Calculated properties

With DFT (r2SCAN), we obtain for an O atom (bonded to 1 In, 1 Ga and 1 Zn; 2.51 Å from the defect) at an O vacancy holding one H (charge -1; as H on metal; the missing O was bonded to 1 In, 1 Ga and 1 Zn; nearest metals In at 1.8 Å, Zn at 2.1 Å, Ga at 2.3 Å, In at 3.2 Å and In at 3.3 Å) in a-In–Ga–Zn–O with cation ratio In:Ga:Zn = 2:3:1 (remark: not checked against measurements; a learned potential made the glass; it may ionize in a larger cell; metals trap two of the electrons, and in HSE06 such forms are almost never as stable as charge +1; includes a lasting rearrangement of the glass; without the cell's charged background, about 0.2 eV higher per unit of positive charge; with the core hole its sign may differ) an initial-state O 1s binding-energy shift (relative to its element's mean in the defect-free film) of -0.72 eV and an initial-state O 1s binding-energy shift (relative to the same atom without the defect) of -0.27 eV.
With hybrid DFT (HSE06), we obtain for B_i near the SiO$_{2}$/Si$_{3}$N$_{4}$ interface (1.1 Å into the amorphous Si3N4 from interface 2, bonded to 1 N + 2 O at charge +3, bonded to 1 N + 1 O + 1 Si at charge -1, Fermi level at the VBM of amorphous Si3N4, against α-rhombohedral B) (remark: one site in one model; includes a wider rearrangement of the stack; not converged with the cell's size; not checked against measurements) a formation energy (charge -1) of 4.14 eV.
With DFT (r2SCAN), we obtain for W segregated to the coincidence interface between Cu(111) and Ru(0001) (substitutional Cu site, distance to interface 3.2 Å, area per solute atom 0.72 nm², surface unit cell ratio 13:12, rotation angle 16.1°, Ru strain -2.7% and -2.7%) (remark: not checked against measurements; an idealized interface, with no sites tried inside the Ru) a segregation energy from a substitutional site in bulk Cu (negative if bound) of -0.32 eV.
With HISS, we obtain for near-interfacial V_O in an amorphous ZrO$_{2}$/Al$_{2}$O$_{3}$ bilayer, both layers amorphous (0.6 Å into the amorphous ZrO2 from interface 1, total charge 0, reaction: the O vacancy + H2 → 2 H on its cations) (remark: one path at one site in one model; the H2 is bound to the site; an end point may not be fully relaxed; the start is hardly a minimum; not checked against measurements) a reaction energy (final less initial state) of -1.29 eV.
With HSE06 on r²SCAN geometries, we obtain for an In atom (neighbours O at 2.11, 2.12 and 2.18 Å; nearest metal Zn at 2.85 Å; 1.72 Å from the defect) with the most spin in its sphere at an O vacancy with one H 2.7 Å away (charge 0; as H on metal; the missing O was bonded to 1 In and 2 Zn; the metals nearest to the vacant site are In at 1.7 Å, Zn at 2.2 Å, Zn at 2.5 Å, Zn at 2.6 Å and Zn at 3.1 Å) in a-In-Zn-O (cation ratio In:Zn = 1:5) (remark: not checked against measurements; a learned potential made the glass; this method's Ga and In couplings were 30 to 70% too small in two measured radicals; the isotropic part lacks core polarization; this form is never the stable one in HSE06) an isotropic ¹¹⁵In hyperfine coupling of 4652 MHz, a principal ¹¹⁵In hyperfine value (smallest in size) of 4540 MHz, a principal ¹¹⁵In hyperfine value (middle in size) of 4543 MHz and a principal ¹¹⁵In hyperfine value (largest in size) of 4872 MHz.
Calculations on NH$_{3}$* on Mo(321) with C5H5 preadsorbed at 2.4 nm⁻² (lateral cell area: 1.67 nm²) with r²SCAN+rVV10//rev-vdW-DF2 (remark: the same calculation in rev-vdW-DF2 missed its lab check on clean surfaces; the layer has a lower arrangement that the search missed; the clean surface's cell may differ in width) yield a change in adsorption energy from the clean surface (positive if weaker) of 0.53 eV.
With r²SCAN + harmonic transition-state theory, we obtain for a near-interface dangling-bond defect on a Si atom bonded to three O atoms, in SiO$_{2}$ on (111) silicon (model 2) (1.2 Å into the amorphous SiO2 from interface 1, total charge 0, reaction: Si• + H2 → Si-H + H) (remark: one path at one site in one model; only H's modes are counted; no tunnelling; the same calculation in HSE06 missed its lab check) a kinetic isotope effect on the forward rate, hydrogen over deuterium (at 125 °C) of 5.0, a kinetic isotope effect on the forward rate, hydrogen over deuterium (at 400 °C) of 3.0, a kinetic isotope effect on the reverse rate, hydrogen over deuterium (at 125 °C) of 2.3 and a kinetic isotope effect on the reverse rate, hydrogen over deuterium (at 400 °C) of 1.8.
Calculations on Bi substituted at the W position in non-crystalline WSi$_{2}$ (site-averaged) with DFT (r2SCAN) (remark: not checked against measurements; a learned potential made the glass; some hops don't start from their lowest state; some hops differ from the host atom's; other atoms move most in some hops; some hops end in hardly any well; sites were chosen for an easy hop of the host's atom) yield an activation energy of the vacancy hop relative to W's own (barrier difference less binding) of -2.67 eV.
With transition-state theory on HSE06-D3(BJ)//r²SCAN+rVV10, we obtain for the etch step (*O)2SiF2 + HF(g) → (*O)SiF3 + *OH (HF breaking the Si-O back bond, with a neighbouring group of the surface as the proton's relay; once the site has reacted with 1 HF) on α-quartz SiO$_{2}$(10$\bar{1}$0) with 7.6 vicinal silanols per nm² (1.31 nm² slab model) (remark: r2SCAN+rVV10 missed its lab check on barriers) a log10 of the rate of crossing the barrier in s⁻¹ (from the gas at 1 Torr, per free site, 250 °C) of -4.9, a log10 of the rate of crossing the barrier in s⁻¹ (from the gas at 1 Torr, per free site, 600 °C) of -2.3, a log10 of the rate constant of crossing the barrier in s⁻¹ (from the adsorbed state, 25 °C) of -10.9, a log10 of the rate constant of crossing the barrier in s⁻¹ (from the adsorbed state, 250 °C) of -1.2 and a log10 of the rate constant of crossing the barrier in s⁻¹ (from the adsorbed state, 600 °C) of 3.9.
Calculations on the polar Pca2₁ phase of HfO$_{2}$ with 3.12 cat.% Si and 3.12 cat.% Ti (stress-free, one Hf$_{30}$SiTiO$_{64}$ SQS, most favourable unconstrained ferroelectric reversal path identified in a cell of 32 f.u.) with DFT-PBEsol (remark: not checked against measurements) yield a switching barrier of 35.0 meV per formula unit.
Calculations on the gas-phase dissociative ionization e⁻ + InF3(OMe2) → InF3⁺ + Me2O + 2 e⁻ with CCSD(T)//ωB97X-D3(BJ) (remark: not checked against measurements) yield a thermochemical threshold energy at 0 K of 14.49 eV.
With RPBE//rev-vdW-DF2, we obtain for SiH3CH3 adsorbed on Si-terminated TaSi2(10-12) precovered with 7.9 Br per nm² (1.53 nm² cell) (remark: the same calculation in rev-vdW-DF2 missed its lab check on clean surfaces; the surface itself rearranges; an adsorbed state may be short-lived; the layer has a lower arrangement that the search missed; may include a further rebuilding of the surface) an adsorption energy (negative if bound) of 0.13 eV.
With rev-vdW-DF2, we obtain for an ordered monolayer of the thiol C12H26S (R-SH → RS* + ½ H2, R = dodecyl) on clean θ-TaN(0001) slab terminated in Ta (grafting density 4.48 molecules/nm², 1 per simulation cell) (remark: this kind of calculation missed its lab check) a monolayer thickness (from the uncoated surface's top atom to the molecules', not counting H) of 13.6 Å.
Calculations on $\mathrm{W_{Ga}}$ in zinc-blende gallium(III) arsenide (space group F$\bar{4}$3m) (charge 0, spin 1/2, about D2d symmetry, nucleus: As with 1 W at 2.45 Å and 3 Ga at 2.47 Å, 2.45 Å from the atom with the most spin, mean of 4 alike) with PBEsol on HSE06 geometries (remark: the ground state is unsure; the isotropic part lacks core polarization; in a test radical the isotropic part was over 25% off the all-electron value) yield an isotropic ⁷⁵As hyperfine coupling a of -34.3 MHz and an axial ⁷⁵As hyperfine coupling b (A∥ = a + 2b) of -3.24 MHz.
Calculations on Ga–O bond cleavage in Ga(OH)$_{2}$(H$_{2}$O)-OGa(OH)$_{2}$(H$_{2}$O) (a cluster model of Ga$_{2}$O$_{3}$) by H$_{3}$PO$_{4}$ in aqueous solution (3 additional explicit water molecules, 1 M etchant, pathway in which the metal first binds the incoming group) with ωB97M-V/SMD//B3LYP-D4 (remark: this method missed its lab check; includes the metal's uptake of water; the metal may hold too few waters; forms with a further bridge, which can be much lower, were left out) yield a Gibbs energy of the reactant complex relative to the separated reactants (25 °C) of -33.7 kJ/mol, a Gibbs energy of the first transition state relative to the separated reactants (Ga-O forms, 25 °C) of -17.4 kJ/mol, a Gibbs energy of the intermediate relative to the separated reactants (with the bond whole and a new group other than water on the metal, 25 °C) of -48.8 kJ/mol, a Gibbs energy of the second transition state relative to the separated reactants (Ga-O breaks, 25 °C) of -20.3 kJ/mol and a Gibbs energy of the product complex relative to the separated reactants (25 °C) of -42.7 kJ/mol.
Calculations on the gas-phase ligand-exchange reaction WBr5 + SiH2Cl2 → WBr4Cl + SiH2BrCl with ωB97M-V//ωB97X-D3(BJ) (remark: not checked against measurements; strong spin-orbit coupling is left out) yield a reaction enthalpy at 298 K of 4.4 kJ/mol, a Gibbs energy of reaction at 100 °C and 1 bar of 1.2 kJ/mol, a Gibbs energy of reaction at 200 °C and 1 bar of 0.2 kJ/mol, a Gibbs energy of reaction at 300 °C and 1 bar of -0.8 kJ/mol and a Gibbs energy of reaction at 400 °C and 1 bar of -1.9 kJ/mol.